Relaxed structures from a DFT study of interstitial O near the interface of amorphous Al2O3 on β-Ga2O3(-201)

They can include metastable forms and reference structures, such as a clean host or a free molecule. Learned potentials proposed many of the starting structures, and made any amorphous part.

A periodic cell (Al48Ga60O163, charge +2), relaxed in r2SCAN:
271
Lattice="10.5862 0 0 0.3246 10.5813 0 0 0 25.3893" pbc="T T T"
Al 0.463 9.911 0.041
Ga 5.968 8.662 0.14
Ga 3.678 6.645 0.232
Ga 7.825 0.13 0.439
Ga 9.876 2.236 0.356
Ga 1.693 4.213 0.471
O 3.384 4.843 0.821
O 5.452 6.923 0.793
O 7.611 9.052 1.034
O 0.984 2.643 1.087
O 0.403 5.495 1.076
O 4.765 9.942 1.106
O 9.59 0.45 1.18
O 3.882 1.899 1.245
O 6.203 4.006 1.16
O 8.392 6.118 1.164
O 6.652 1.424 1.265
O 2.609 7.687 1.285
O 10.491 8.476 1.308
O 1.848 10.415 1.316
O 8.805 3.376 1.401
Ga 6.468 5.864 2.029
Ga 4.345 3.749 2.094
Ga 2.08 1.588 2.241
Ga 8.7 8.007 2.193
Ga 3.212 9.267 2.182
Ga 1.042 7.177 2.256
Ga 5.067 0.786 2.437
Ga 7.27 2.888 2.493
Ga 9.383 4.938 2.488
Ga 10.845 10.103 2.639
O 4.939 5.303 3.13
O 2.76 3.207 3.157
O 7.121 7.353 3.155
O 3.317 0.376 3.303
O 5.504 2.521 3.337
O 9.897 6.709 3.261
O 7.663 4.634 3.356
O 2.079 6.021 3.426
O 4.292 8.178 3.416
O 1.493 8.824 3.41
O 0.63 1.068 3.492
O 9.26 9.436 3.455
O 6.463 10.243 3.503
O 8.332 1.755 3.593
O 10.525 3.917 3.564
Ga 3.785 6.49 3.969
Ga 5.988 8.529 4.023
Ga 1.66 4.352 4.077
Ga 7.797 0.093 4.161
Ga 10.012 2.257 4.157
Ga 9.755 6.888 5.136
Ga 3.193 0.526 5.163
Ga 5.376 2.654 5.2
Ga 7.557 4.776 5.211
Ga 1.382 8.958 5.254
O 4.897 0.962 5.713
O 7.077 3.086 5.743
O 9.266 5.21 5.72
O 0.853 7.28 5.738
O 3.07 9.434 5.749
O 4.22 3.853 5.934
O 1.492 4.493 5.936
O 6.405 5.976 5.937
O 3.665 6.612 5.868
O 8.606 8.066 5.942
O 5.862 8.717 5.9
O 7.687 0.267 5.996
O 2.059 1.726 5.958
O 9.871 2.397 5.998
O 10.791 10.177 5.972
Ga 4.85 5.394 6.944
Ga 4.099 8.36 6.944
Ga 0.503 1.145 6.985
Ga 8.107 2.036 7.01
Ga 2.677 3.263 6.974
Ga 10.29 4.151 6.984
Ga 1.901 6.24 6.957
Ga 7.05 7.502 6.959
Ga 9.232 9.601 6.985
Ga 6.255 10.492 6.973
O 9.319 0.788 7.999
O 6.546 1.456 8.003
O 0.919 2.909 7.992
O 8.731 3.583 8.009
O 3.106 5.032 7.985
O 0.349 5.669 8.002
O 5.277 7.138 7.975
O 2.528 7.788 7.96
O 7.461 9.242 7.985
O 4.714 9.901 7.982
O 1.54 0.077 8.215
O 3.721 2.203 8.203
O 5.892 4.335 8.202
O 8.083 6.439 8.209
O 10.273 8.539 8.213
Ga 3.238 0.519 8.761
Ga 5.402 2.661 8.781
Ga 7.576 4.774 8.795
Ga 9.779 6.863 8.781
Ga 1.384 8.973 8.773
Ga 0.788 3.059 9.847
Ga 5.162 7.281 9.84
Ga 7.345 9.389 9.844
Ga 9.196 0.929 9.851
Ga 2.98 5.172 9.852
O 0.303 1.377 10.414
O 2.486 3.489 10.404
O 4.67 5.612 10.43
O 6.855 7.712 10.417
O 9.039 9.827 10.411
O 5.846 0.015 10.584
O 3.105 0.664 10.621
O 8.039 2.136 10.615
O 5.288 2.8 10.642
O 10.213 4.255 10.615
O 9.672 7.014 10.644
O 3.995 8.466 10.623
O 1.256 9.114 10.632
O 7.471 4.915 10.659
O 1.828 6.359 10.658
Ga 1.353 0.302 11.625
Ga 6.473 1.553 11.614
Ga 8.666 3.675 11.643
Ga 10.089 8.753 11.649
Ga 4.63 10.015 11.617
Ga 3.521 2.438 11.655
Ga 5.699 4.552 11.694
Ga 0.263 5.778 11.662
Ga 7.892 6.653 11.676
Ga 2.446 7.9 11.669
O 10.715 10.297 12.645
O 4.717 1.192 12.68
O 1.983 1.826 12.667
O 6.925 3.32 12.717
O 4.128 3.98 12.665
O 9.127 5.455 12.731
O 6.331 6.09 12.696
O 8.535 8.186 12.659
O 2.862 9.661 12.691
O 7.502 0.461 12.792
O 9.704 2.606 12.842
O 0.692 7.564 12.773
O 5.663 8.948 12.835
O 1.285 4.694 12.86
O 3.45 6.872 12.945
Ga 9.197 0.914 13.307
Ga 0.812 3.016 13.418
Ga 2.958 5.173 13.443
Ga 5.153 7.292 13.435
Ga 7.363 9.369 13.379
Al 4.66 1.251 14.469
Al 6.871 3.403 14.512
Al 9.148 5.582 14.53
Al 2.763 9.847 14.46
Al 0.584 7.69 14.577
O 6.282 1.765 14.936
O 8.531 3.972 14.992
O 4.444 10.214 14.966
O 9.029 0.949 15.136
O 0.197 6.024 15.091
O 2.166 8.322 15.149
O 5.677 4.567 15.21
O 7.276 9.489 15.226
O 1.296 0.371 15.284
O 3.563 2.399 15.306
O 0.721 2.969 15.263
O 2.889 5.113 15.266
O 8.033 6.728 15.308
O 5.344 7.389 15.282
O 10.018 8.776 15.428
Al 6.454 6.112 15.914
Al 7.316 0.694 16.046
Al 1.995 1.86 16.078
Al 9.535 2.932 16.129
Al 4.095 3.968 16.071
Al 5.601 9.043 16.112
Al 10.464 10.387 16.187
Al 1.343 5.185 16.409
Al 8.475 8.292 16.405
O 7.836 2.386 16.888
Al 2.379 8.332 16.935
O 5.784 0.094 17.077
O 10.117 1.507 17.203
O 10.409 4.29 17.177
O 8.724 10.212 17.227
O 1.525 6.816 17.335
O 6.768 8.051 17.32
O 4.02 9.007 17.265
O 2.627 4.135 17.393
O 6.953 5.265 17.376
O 2.923 0.997 17.52
O 1.123 9.567 17.455
O 0.856 1.843 17.598
O 5.093 3.542 17.675
O 9.336 7.206 17.713
Al 4.292 0.053 17.948
Al 6.95 3.437 18.054
Al 8.25 5.921 18.347
Al 1.483 0.351 18.352
Al 3.769 4.074 18.717
Al 0.354 7.38 18.696
Al 7.756 0.432 18.793
Al 10.213 4.085 18.923
O 8.454 4.22 18.975
O 6.655 1.878 19.141
Al 6.629 8.198 19.1
O 10.702 5.74 19.57
O 2.083 7.899 19.642
O 4.438 0.382 19.703
O 4.128 5.519 19.666
O 7.505 6.76 19.718
O 4.926 8.292 19.714
O 7.54 9.566 19.716
O 9.111 0.651 19.917
O 10.284 8.592 19.923
O 1.178 0.156 19.999
O 0.412 2.916 19.974
O 3.46 2.888 19.997
Al 3.59 7.142 20.116
Al 5.22 2.031 20.283
Al 4.445 9.653 20.827
Al 10.542 1.274 20.931
Al 1.933 3.07 20.866
Al 1.238 9.078 20.91
Al 9.019 9.565 20.925
O 5.803 3.681 20.951
Al 5.018 5.269 21.333
Al 0.326 5.789 21.324
Al 7.984 6.456 21.399
O 1.682 4.663 21.702
O 9.241 5.209 21.846
O 4.086 6.836 21.801
O 2.931 9.399 21.786
O 8.641 8 21.942
O 10.595 10.213 21.925
O 5.411 1.448 21.982
O 1.563 1.806 21.985
O 0.883 7.329 21.992
O 6.402 6.202 22.07
O 5.575 9.271 22.103
O 9.475 2.171 22.235
O 8.142 10.534 22.315
Al 6.159 0.043 22.766
Al 5.609 3.102 22.776
O 4.295 4.37 22.758
Al 5.486 7.6 22.846
Al 8.886 3.711 22.907
Al 9.258 0.616 23.245
Al 2.664 4.739 23.203
O 7.19 3.673 23.493
Al 3.11 9.387 23.585
Al 1.744 1.697 23.714
Al 0.981 7.351 23.742
Al 8.631 8.237 23.711
O 6.92 7.915 24.009
O 3.062 0.507 24.117
O 2.071 3.386 24.173
O 2.204 6.127 24.213
O 9.874 6.996 24.241
O 4.275 8.132 24.199
O 1.523 8.934 24.262
O 0.233 1.001 24.362
O 5.276 2.381 24.418
O 9.757 4.106 24.411
O 9.41 9.692 24.402
O 6.208 10.469 24.515
O 8.259 1.639 24.676
Al 4.491 0.938 25.173
Al 6.823 2.856 25.168
Al 9.588 5.617 25.309

A periodic cell (Al48Ga60O163), relaxed in r2SCAN:
271
Lattice="10.5862 0 0 0.3246 10.5813 0 0 0 25.3893" pbc="T T T"
Ga 5.98 8.682 0.129
Al 0.49 9.927 0.057
Ga 3.692 6.664 0.23
Ga 9.896 2.252 0.38
Ga 7.844 0.141 0.451
Ga 1.705 4.246 0.472
O 3.396 4.863 0.838
O 5.461 6.943 0.793
O 7.616 9.07 1.048
O 1.004 2.675 1.102
O 0.422 5.528 1.095
O 4.782 9.957 1.112
O 9.607 0.469 1.205
O 3.898 1.916 1.246
O 6.219 4.02 1.166
O 8.403 6.139 1.175
O 6.659 1.433 1.272
O 2.624 7.698 1.295
O 10.505 8.493 1.324
O 1.867 10.43 1.332
O 8.822 3.387 1.423
Ga 6.466 5.884 2.032
Ga 4.355 3.761 2.096
Ga 2.094 1.601 2.246
Ga 8.703 8.021 2.2
Ga 3.23 9.277 2.177
Ga 1.055 7.189 2.261
Ga 5.079 0.793 2.433
Ga 7.278 2.899 2.493
Ga 9.387 4.95 2.498
Ga 10.855 10.11 2.651
O 4.952 5.309 3.138
O 2.777 3.211 3.173
O 7.131 7.357 3.166
O 3.328 0.387 3.305
O 5.513 2.527 3.34
O 9.902 6.718 3.27
O 7.671 4.64 3.364
O 2.086 6.028 3.432
O 4.301 8.186 3.419
O 1.5 8.831 3.42
O 0.642 1.079 3.499
O 9.268 9.444 3.465
O 6.468 10.252 3.511
O 8.337 1.762 3.6
O 10.534 3.927 3.571
Ga 3.795 6.496 3.964
Ga 5.998 8.533 4.022
Ga 1.671 4.357 4.078
Ga 7.803 0.1 4.162
Ga 10.018 2.265 4.155
Ga 9.748 6.892 5.14
Ga 3.188 0.53 5.163
Ga 5.372 2.657 5.199
Ga 7.553 4.778 5.214
Ga 1.378 8.96 5.261
O 4.892 0.965 5.713
O 7.072 3.088 5.746
O 9.262 5.212 5.723
O 0.846 7.282 5.739
O 3.066 9.438 5.748
O 4.214 3.852 5.933
O 1.489 4.495 5.936
O 6.399 5.973 5.938
O 3.663 6.612 5.864
O 8.596 8.066 5.942
O 5.857 8.716 5.898
O 7.68 0.267 5.996
O 2.054 1.727 5.959
O 9.865 2.398 5.997
O 10.783 10.177 5.972
Ga 4.845 5.39 6.943
Ga 4.094 8.356 6.939
Ga 0.494 1.144 6.985
Ga 8.098 2.035 7.011
Ga 2.672 3.261 6.976
Ga 10.282 4.149 6.985
Ga 1.894 6.237 6.955
Ga 7.044 7.497 6.96
Ga 9.223 9.598 6.987
Ga 6.248 10.489 6.971
O 2.52 7.785 7.946
O 9.306 0.785 7.995
O 6.538 1.452 8
O 0.909 2.908 7.987
O 8.722 3.58 8.008
O 3.1 5.029 7.981
O 0.342 5.666 7.999
O 5.269 7.128 7.97
O 7.448 9.235 7.983
O 4.708 9.896 7.971
O 1.535 0.067 8.199
O 3.717 2.194 8.194
O 5.885 4.325 8.199
O 8.078 6.427 8.2
O 10.264 8.526 8.2
Ga 3.23 0.51 8.749
Ga 5.395 2.652 8.784
Ga 7.566 4.768 8.799
Ga 9.769 6.855 8.782
Ga 1.374 8.965 8.761
Ga 9.166 0.925 9.85
Ga 0.763 3.058 9.846
Ga 2.96 5.162 9.85
Ga 5.149 7.261 9.837
Ga 7.319 9.377 9.845
O 0.281 1.368 10.384
O 2.468 3.478 10.386
O 4.651 5.593 10.425
O 6.84 7.693 10.405
O 9.014 9.818 10.391
O 5.821 0.006 10.575
O 3.091 0.647 10.602
O 8.002 2.131 10.604
O 5.265 2.788 10.642
O 10.183 4.259 10.601
O 1.799 6.355 10.628
O 9.643 7.006 10.641
O 3.971 8.45 10.579
O 1.23 9.099 10.611
O 7.444 4.91 10.66
Ga 1.325 0.287 11.601
Ga 6.441 1.542 11.623
Ga 3.502 2.42 11.646
Ga 8.634 3.675 11.638
Ga 2.43 7.879 11.636
Ga 10.056 8.744 11.641
Ga 4.606 9.992 11.597
Ga 5.67 4.542 11.708
Ga 0.232 5.782 11.66
Ga 7.86 6.645 11.697
O 1.954 1.818 12.609
O 8.496 8.19 12.642
O 2.845 9.61 12.633
O 10.675 10.296 12.591
O 4.687 1.175 12.688
O 6.902 3.313 12.72
O 4.098 3.963 12.659
O 9.094 5.439 12.748
O 6.295 6.08 12.699
O 7.476 0.449 12.781
O 9.685 2.594 12.791
O 1.275 4.697 12.814
O 0.66 7.543 12.757
O 5.638 8.909 12.791
O 3.431 6.855 12.93
Ga 9.174 0.913 13.282
Ga 0.794 3.019 13.354
Ga 2.934 5.16 13.447
Ga 7.317 9.361 13.377
Ga 5.126 7.28 13.464
Al 2.763 9.724 14.399
Al 4.607 1.217 14.497
Al 6.857 3.391 14.525
Al 9.11 5.525 14.571
Al 0.537 7.644 14.57
O 6.239 1.767 14.939
O 4.405 10.152 14.911
O 8.526 3.904 15.032
O 1.262 0.243 15.073
O 9.019 0.962 15.106
O 10.749 5.985 15.102
O 2.127 8.246 15.147
O 0.72 2.964 15.169
O 5.641 4.541 15.209
O 7.179 9.502 15.205
O 2.852 5.056 15.254
O 7.981 6.699 15.302
O 5.292 7.383 15.31
O 9.951 8.757 15.34
O 3.479 2.304 15.369
Al 6.404 6.09 15.919
Al 7.255 0.68 16.027
Al 1.781 1.706 16.003
Al 4.032 3.9 16.093
Al 10.498 10.366 16.052
Al 9.615 2.77 16.152
Al 5.505 9.079 16.162
Al 1.344 5.182 16.443
Al 8.421 8.327 16.397
O 0.094 1.409 16.929
O 7.908 2.289 16.946
O 5.563 0.156 17.043
Al 2.275 8.367 16.959
O 8.616 10.162 17.128
O 10.484 4.177 17.189
O 1.468 6.82 17.344
O 6.713 8.097 17.327
O 3.89 9.074 17.254
O 2.659 4.23 17.44
O 6.921 5.262 17.388
O 0.948 9.495 17.442
O 2.468 1.044 17.585
O 5.092 3.504 17.658
O 9.282 7.223 17.7
Al 3.991 0.179 17.908
Al 6.973 3.403 18.043
Al 0.815 0.501 18.338
Al 8.21 5.943 18.355
Al 7.78 0.515 18.698
Al 3.83 4.135 18.718
Al 0.294 7.452 18.68
O 9.533 0.975 18.842
Al 10.223 4.09 18.929
O 8.465 4.247 18.963
O 6.67 1.902 19.142
Al 6.651 8.289 19.1
O 10.684 5.766 19.561
O 2.111 7.922 19.642
O 4.371 0.462 19.659
O 4.202 5.577 19.66
O 7.499 6.816 19.727
O 4.95 8.36 19.712
O 7.632 9.641 19.686
O 0.5 2.909 19.931
O 10.304 8.635 19.94
O 1.149 0.191 20.006
O 3.527 2.962 20.006
Al 3.63 7.194 20.107
O 9.097 0.809 20.25
Al 5.255 2.065 20.26
Al 1.999 3.106 20.841
Al 4.438 9.731 20.796
Al 1.262 9.109 20.867
O 5.85 3.72 20.969
Al 9.061 9.539 20.952
Al 0.105 1.289 21.1
Al 5.05 5.299 21.334
Al 0.35 5.823 21.305
Al 8.002 6.472 21.398
O 1.702 4.685 21.692
O 4.112 6.869 21.799
O 2.948 9.44 21.785
O 9.267 5.229 21.854
O 5.443 1.472 21.966
O 1.664 1.855 22.008
O 0.912 7.332 22.009
O 8.657 8.008 21.959
O 10.657 10.218 22.018
O 6.426 6.232 22.087
O 5.587 9.318 22.074
O 8.181 10.541 22.344
O 9.591 2.212 22.351
Al 6.186 0.07 22.757
Al 5.642 3.133 22.759
O 4.315 4.403 22.765
Al 5.502 7.644 22.826
Al 8.934 3.744 22.938
Al 2.683 4.771 23.194
Al 9.286 0.634 23.282
O 7.228 3.693 23.503
Al 3.124 9.416 23.575
Al 1.778 1.732 23.746
Al 1.002 7.376 23.742
Al 8.643 8.272 23.718
O 6.932 7.954 24.007
O 3.084 0.532 24.131
O 2.086 3.426 24.184
O 2.227 6.149 24.227
O 4.295 8.168 24.194
O 9.893 7.038 24.261
O 1.553 8.949 24.286
O 0.276 1.017 24.407
O 5.299 2.413 24.408
O 9.783 4.156 24.447
O 9.428 9.715 24.441
O 6.224 10.493 24.51
O 8.282 1.659 24.704
Al 4.524 0.97 25.164
Al 6.841 2.88 25.159
Al 9.609 5.665 25.326

A periodic cell (Al48Ga60O163, charge -1, net moment 1 μB), relaxed in r2SCAN:
271
Lattice="10.5862 0 0 0.3246 10.5813 0 0 0 25.3893" pbc="T T T"
Al 0.486 9.913 0.021
Ga 5.996 8.653 0.068
Ga 3.714 6.639 0.201
Ga 9.898 2.25 0.336
Ga 7.854 0.102 0.406
Ga 1.719 4.205 0.466
O 3.406 4.834 0.838
O 5.485 6.913 0.768
O 7.609 9.05 1.034
O 1.001 2.649 1.11
O 0.436 5.5 1.085
O 4.786 9.928 1.096
O 9.614 0.437 1.173
O 3.904 1.891 1.236
O 6.231 3.988 1.159
O 8.42 6.102 1.159
O 6.667 1.396 1.267
O 2.645 7.66 1.29
O 10.511 8.461 1.314
O 1.871 10.404 1.321
O 8.837 3.339 1.451
Ga 6.476 5.855 2.013
Ga 4.364 3.731 2.088
Ga 2.097 1.569 2.232
Ga 1.064 7.157 2.243
Ga 8.709 7.994 2.167
Ga 3.242 9.249 2.153
Ga 5.093 0.756 2.405
Ga 7.285 2.861 2.483
Ga 9.395 4.915 2.483
Ga 10.859 10.081 2.623
O 4.962 5.283 3.132
O 2.786 3.179 3.175
O 7.142 7.329 3.153
O 3.336 0.359 3.295
O 5.52 2.497 3.335
O 9.908 6.685 3.26
O 7.677 4.612 3.363
O 2.091 6.002 3.434
O 4.306 8.16 3.417
O 1.503 8.802 3.408
O 0.644 1.044 3.496
O 9.274 9.413 3.453
O 6.468 10.225 3.516
O 8.336 1.732 3.613
O 10.539 3.905 3.583
Ga 3.803 6.469 3.955
Ga 6.007 8.502 4.012
Ga 10.023 2.236 4.145
Ga 1.679 4.328 4.076
Ga 7.81 0.064 4.157
Ga 3.194 0.503 5.149
Ga 9.754 6.865 5.126
Ga 5.379 2.629 5.192
Ga 7.562 4.75 5.208
Ga 1.38 8.936 5.245
O 4.894 0.94 5.715
O 9.266 5.19 5.731
O 0.85 7.258 5.739
O 3.067 9.414 5.745
O 7.075 3.063 5.752
O 4.227 3.824 5.941
O 1.501 4.47 5.939
O 6.408 5.942 5.946
O 3.673 6.585 5.864
O 8.602 8.033 5.946
O 5.864 8.683 5.896
O 7.684 0.235 5.996
O 2.065 1.7 5.965
O 9.872 2.373 5.995
O 10.786 10.148 5.974
Ga 4.101 8.328 6.933
Ga 0.497 1.12 6.981
Ga 8.104 2.01 7.013
Ga 2.683 3.236 6.982
Ga 10.288 4.125 6.986
Ga 4.856 5.361 6.952
Ga 1.902 6.213 6.953
Ga 7.051 7.466 6.966
Ga 9.227 9.569 6.987
Ga 6.253 10.462 6.968
O 2.526 7.761 7.946
O 9.308 0.76 8
O 6.545 1.424 8.005
O 0.916 2.886 7.993
O 8.731 3.553 8.017
O 3.111 5.009 7.989
O 0.351 5.639 8.005
O 5.276 7.103 7.98
O 7.45 9.206 7.986
O 4.71 9.873 7.966
O 1.535 0.042 8.192
O 3.732 2.176 8.206
O 5.898 4.298 8.217
O 8.08 6.394 8.22
O 10.267 8.495 8.2
Ga 3.23 0.489 8.741
Ga 5.411 2.626 8.806
Ga 7.578 4.734 8.832
Ga 9.774 6.826 8.79
Ga 1.376 8.941 8.755
Ga 7.322 9.356 9.849
Ga 9.163 0.906 9.859
Ga 0.759 3.045 9.853
Ga 2.981 5.147 9.862
Ga 5.161 7.229 9.852
O 0.28 1.351 10.384
O 2.47 3.464 10.384
O 6.851 7.673 10.422
O 9.025 9.787 10.379
O 4.67 5.565 10.453
O 3.075 0.632 10.588
O 8.013 2.118 10.623
O 10.184 4.23 10.633
O 1.809 6.329 10.65
O 3.984 8.43 10.588
O 1.23 9.077 10.603
O 6.153 10.573 10.574
O 5.291 2.774 10.667
O 7.455 4.877 10.698
O 9.649 6.975 10.651
Ga 1.322 0.286 11.602
Ga 3.494 2.414 11.636
Ga 2.427 7.874 11.641
Ga 10.061 8.726 11.639
Ga 4.609 9.98 11.59
Ga 6.461 1.524 11.657
Ga 8.643 3.637 11.704
Ga 0.241 5.755 11.681
Ga 7.872 6.615 11.713
Ga 5.703 4.501 11.776
O 4.645 1.14 12.634
O 1.95 1.821 12.625
O 2.832 9.612 12.622
O 10.688 10.27 12.601
O 7.531 0.387 12.732
O 4.097 3.947 12.665
O 6.305 6.069 12.718
O 8.514 8.154 12.665
O 9.716 2.553 12.842
O 6.958 3.267 12.814
O 1.279 4.674 12.848
O 9.11 5.407 12.773
O 0.656 7.543 12.763
O 5.654 8.905 12.811
O 3.436 6.856 12.927
Ga 9.199 0.873 13.351
Ga 0.8 3.004 13.438
Ga 2.943 5.161 13.447
Ga 7.34 9.342 13.388
Ga 5.129 7.271 13.466
Al 4.525 1.177 14.43
Al 2.7 9.772 14.385
Al 9.163 5.49 14.59
Al 0.503 7.697 14.579
O 6.199 1.531 14.723
Al 6.97 3.203 14.719
O 4.365 10.117 14.881
O 1.249 0.342 15.065
O 8.936 0.893 15.143
O 8.659 3.884 15.133
O 0.19 6.033 15.097
O 2.088 8.298 15.131
O 5.695 4.445 15.221
O 7.23 9.408 15.239
O 3.49 2.326 15.329
O 0.772 3.06 15.276
O 2.915 5.122 15.255
O 7.993 6.637 15.313
O 5.317 7.313 15.316
O 9.92 8.78 15.424
Al 6.42 5.979 15.898
Al 7.164 0.562 16.023
Al 1.817 1.753 16.003
Al 4.033 3.911 16.09
Al 5.481 9.013 16.142
Al 10.361 10.446 16.207
Al 9.79 3.054 16.446
Al 8.417 8.188 16.354
O 7.151 2.378 16.473
Al 1.402 5.272 16.47
Al 2.26 8.416 16.937
O 5.552 0.079 16.997
O 0.12 1.48 17.077
O 3.887 9.064 17.221
O 10.581 4.448 17.298
O 1.499 6.885 17.34
O 6.731 8.105 17.322
O 8.66 10.459 17.279
O 2.642 4.232 17.398
O 6.97 5.222 17.425
O 0.981 9.582 17.408
O 2.582 1.073 17.53
O 5.013 3.574 17.669
O 9.277 7.258 17.728
Al 4.041 0.146 17.903
O 8.677 3.02 17.918
Al 6.845 3.383 17.94
Al 1.04 0.513 18.281
Al 8.043 6.18 18.425
Al 3.747 4.176 18.729
Al 0.351 7.395 18.742
Al 7.82 0.645 18.876
Al 10.042 4.221 19.001
O 6.583 1.958 19.094
Al 6.532 8.468 19.077
O 4.341 0.507 19.648
O 8.543 4.994 19.625
O 4.167 5.611 19.649
O 0.349 5.785 19.622
O 2.117 7.984 19.626
O 7.24 7.037 19.715
O 4.834 8.48 19.651
O 7.51 9.755 19.713
O 1.169 0.231 19.947
O 0.378 2.95 19.91
O 10.318 8.624 19.898
O 9.149 0.698 19.959
O 3.441 2.987 19.995
Al 3.619 7.235 20.097
Al 5.19 2.098 20.25
Al 1.892 3.119 20.816
Al 1.241 9.142 20.85
Al 9.051 9.569 20.846
Al 4.392 9.788 20.805
Al 10.531 1.306 20.925
O 5.794 3.713 20.951
Al 8.064 6.298 21.162
Al 5.065 5.32 21.315
Al 0.406 5.837 21.363
O 1.729 4.667 21.737
O 4.178 6.907 21.762
O 8.684 7.917 21.818
O 2.922 9.477 21.785
O 5.444 1.473 21.948
O 10.638 10.23 21.933
O 1.578 1.852 21.957
O 9.395 5.233 22.016
O 6.502 6.167 22.025
O 0.981 7.365 22.023
O 5.563 9.323 22.05
O 9.505 2.18 22.284
O 8.175 10.461 22.342
Al 6.186 0.055 22.728
Al 5.651 3.144 22.748
O 4.359 4.446 22.795
Al 5.594 7.619 22.752
Al 8.96 3.727 22.942
Al 9.295 0.595 23.217
Al 2.712 4.725 23.212
O 7.242 3.676 23.501
Al 8.681 8.232 23.559
Al 3.154 9.391 23.561
Al 1.762 1.699 23.673
Al 1.034 7.364 23.751
O 6.975 7.949 23.949
O 3.085 0.52 24.1
O 2.113 3.373 24.185
O 2.252 6.12 24.232
O 9.924 7.014 24.242
O 4.337 8.144 24.173
O 1.587 8.935 24.295
O 0.268 1.003 24.37
O 5.297 2.403 24.394
O 9.453 9.668 24.389
O 9.796 4.066 24.499
O 6.216 10.479 24.487
O 8.273 1.628 24.689
Al 4.517 0.959 25.136
Al 6.845 2.849 25.139
Al 9.629 5.639 25.298
